Relaxed structures from a DFT study of the aqueous cleavage of the Hf-O bond of Hf(OH)3-OTi(OH)3 (a cluster model of doped or mixed HfO2) by HF with H3O⁺; 3 further explicit waters, its parts already together

They can include metastable forms and fragments. Learned potentials proposed many of the starting structures.

An intermediate (1 F, 16 H, 1 Hf, 11 O and 1 Ti atoms, charge +1, singlet), relaxed in B3LYP-D4 in a continuum of water:
30
pbc="F F F"
O -1.65 1.667 -1.236
Ti -1.3 0.396 0.09
O 0.741 2.013 -2.583
O -0.241 1.373 1.296
O -0.046 -0.488 -0.7
Hf 1.785 -1.456 -0.336
O 2.383 0.032 -1.936
O 2.124 0.335 1.032
O 3.704 -1.845 0.053
F 1.568 -2.86 -1.731
O 0.832 -2.446 1.178
O -1.483 -1.245 1.487
O -3.025 1.182 1.296
O -2.983 -0.723 -0.727
H -2.287 2.384 -1.091
H -0.127 1.958 -2.113
H -0.569 2.097 1.848
H 1.776 0.801 -2.165
H 1.279 0.829 1.266
H -3.088 -0.683 -1.692
H 3.296 0.352 -1.986
H 1.283 -2.888 1.911
H 4.449 -1.401 0.476
H 2.605 0.174 1.858
H -0.618 -1.768 1.499
H -1.707 -1.029 2.405
H -3.878 0.732 1.184
H -2.902 1.286 2.253
H -3.02 -1.662 -0.483
H 1.1 2.883 -2.353

An intermediate (1 F, 16 H, 1 Hf, 11 O and 1 Ti atoms, charge +1, singlet), relaxed in B3LYP-D4 in a continuum of water:
30
pbc="F F F"
O -2.664 -0.62 0.535
Ti -1.418 0.649 -0.05
O -1.601 1.462 -1.728
O -0.487 1.627 1.261
O -0.096 -0.44 -0.427
Hf 1.829 -1.13 -0.159
O 2.417 0.437 -1.555
O 1.781 0.406 1.482
O 3.692 -1.432 0.452
F 1.827 -2.48 -1.612
O 0.955 -2.547 1.239
O 0.759 1.796 -2.98
O -3.159 2.098 0.466
O -1.579 -2.867 1.54
H -3.569 -0.376 0.784
H -2.301 2.111 -1.899
H -0.904 2.33 1.781
H 1.772 0.97 -2.141
H 2.562 0.923 1.73
H -2.036 -2.066 1.164
H 3.327 0.598 -1.848
H -0.049 -2.7 1.36
H 4.363 -1.139 1.081
H 0.97 1.004 1.515
H -0.145 1.69 -2.575
H 0.682 1.448 -3.881
H -3.495 2.039 1.376
H -2.974 3.04 0.324
H 1.449 -3.212 1.743
H -1.907 -3.619 1.023

An intermediate (1 F, 16 H, 1 Hf, 11 O and 1 Ti atoms, charge +1, singlet), relaxed in B3LYP-D4 in a continuum of water:
30
pbc="F F F"
O -2.102 0.415 1.464
Ti -0.225 1.443 1.043
O -0.906 1.871 -0.646
O 1.547 1.939 0.748
O 0.332 -0.444 0.571
Hf -0.347 -1.986 -0.823
O -2.229 -1.67 -0.117
O 0.282 0.635 3.061
O -0.711 -0.226 -2.199
F 0.224 -3.353 0.506
O -0.824 2.869 1.986
O -0.656 -3.202 -2.324
O 1.778 -1.7 -1.522
O 2.832 0.684 -1.292
H -2.891 0.974 1.398
H -1.821 2.19 -0.702
H 2.413 1.167 -0.533
H -3.034 -1.784 -0.642
H 0.227 -0.331 3.147
H -0.07 -0.092 -2.915
H -1.001 3.043 2.923
H -2.259 -0.383 0.867
H -0.776 0.643 -1.695
H -0.215 0.994 3.813
H -0.658 -3.678 -3.16
H 1.207 -0.651 0.934
H 2.028 -2.062 -2.386
H 2.214 -0.792 -1.436
H 1.858 2.812 1.033
H 3.782 0.676 -1.101

The products' complex (1 F, 16 H, 1 Hf, 11 O and 1 Ti atoms, charge +1, singlet), relaxed in B3LYP-D4 in a continuum of water:
30
pbc="F F F"
O -1.212 -1.036 -0.033
Ti 0.298 -1.528 0.989
O 1.316 -2.622 2.045
O 1.576 -1.065 -0.299
O 0.32 0.047 1.993
Hf 0.08 2.829 -1.296
O -1.581 3.934 -1.182
O 0.375 2.974 -3.252
O 1.82 1.481 -0.819
F 1.403 4.211 -0.753
O -1.399 -2.416 2.338
O -0.88 0.87 -1.747
O -0.459 2.23 0.801
O -0.087 -3.566 -0.148
H -1.993 -1.579 -0.214
H -0.141 1.395 1.271
H 2.441 -1.506 -0.299
H -2.109 4.159 -0.404
H 0.691 -4.146 -0.165
H 2.539 1.817 -0.261
H 1.731 0.494 -0.628
H 0.005 2.591 -4.057
H 0.986 0.181 2.686
H -2.268 -2.534 1.921
H -0.696 0.456 -2.604
H -1.023 0.125 -1.074
H -1.347 2.429 1.136
H -1.195 -3.267 2.758
H -0.334 -3.439 -1.078
H 1.143 -3.517 2.375

The reactants' complex (1 F, 16 H, 1 Hf, 11 O and 1 Ti atoms, charge +1, singlet), relaxed in B3LYP-D4 in a continuum of water:
30
pbc="F F F"
O -2.632 0.588 -1.627
Ti -1.514 0.543 -0.158
O -2.402 -1.311 0.481
O -0.71 2.272 -0.168
O -0.096 -0.252 -0.786
Hf 1.915 -0.414 -0.287
O 1.812 1.801 -0.546
O 1.629 -0.166 1.704
O 3.875 -0.509 -0.381
F -0.696 -3.151 0.565
O 1.492 -2.525 -0.19
O -0.903 0.41 1.908
O 2.046 -0.493 -2.573
O -3.26 1.417 0.971
H -3.56 0.867 -1.586
H -3.133 -1.61 -0.081
H -1.125 3.024 0.28
H 2.436 2.358 -0.054
H 0.515 -2.829 0.152
H -3.825 2.046 0.494
H 0.875 2.151 -0.368
H 2.156 -3.144 0.15
H 4.749 -0.523 -0.785
H 2.264 0.219 2.324
H 0.084 0.2 1.96
H -1.358 -0.272 2.426
H 1.299 -0.202 -3.122
H 2.859 -0.253 -3.046
H -3.063 1.834 1.825
H -1.726 -2.075 0.515
